First-principles data

TaSn [Cmmm] by PET-MAD-S 1.6 (machine-learned potential) → Γ-point frequency of the computational cell's topmost phonon branch 214.8 cm⁻¹
TiRhCu2 [#129] by HSE06 → DOS within ~0.2 eV of E_F 0.445 states/eV per atom
Sr6AsN [#12], -3% uniaxial strain along [100] by r2SCAN → DOS within ~0.2 eV of E_F 0.757 states/eV per atom, E_strain 3.683 meV/atom, longitudinal stress in uniaxial tension (+) or compression (−) -0.858 GPa
Cu2AlGaTe4 [#82] by PBEsol+U → cell volume per atom 26.9 Å³/atom